Mg4Pt5Al (P4/mmm), neutral Pt-on-Mg antisite (site 1 of 2), 40-atom cell, from the pure elements by r2SCAN+D3(BJ) => formation enthalpy 1.68 eV
VPt3 (Pm-3m), Mg substituting for Pt, 8.33% Mg by DFT (r2SCAN) => electronic density of states near the Fermi level (within about 0.4 eV) 0.770 states/eV per atom, spin polarization near the Fermi level 75.37 %, net μ_spin per cell 6.763 μ_B, maximum site-projected spin moment 1.894 μ_B
Ru₂FeAl (R3̄m, rhombohedral) by DFT (LDA) => electronic density of states near the Fermi level (within about 0.4 eV) 0.917 states/eV per atom, maximum site-projected spin moment 2.543 μ_B
Rb₁₀CuAuO₄Te₂ (I4/mmm, tetragonal) by SCAN => Rb₅CuO₂Te–Rb₅AuO₂Te mixing energy (P4/mmm endmembers as reference) 0.571 meV atom⁻¹